Computed values

Ta8C6N3(2-1-13) surface (P-31m) / DFT-r2SCAN / surface energy 1.71 J/m2